DFT results

1. SeOF2 [P1], at a pressure of 2 GPa: r2SCAN+D3(BJ) lowest ω_opt(Γ) (< 0 if imaginary) 123.2 cm^-1
2. BiO2 [C2/c], -2.4% uniaxial strain along [100]: r2SCAN meta-GGA distance from Bi to its farthest first-shell neighbor 2.312 Å, average Poisson strain 0.610 %
3. TiVP [P-62m]: HISS calculated bandgap 0.0 eV
4. Cd2Be2S3Se [Amm2]: mBJ calculated bandgap 2.6 eV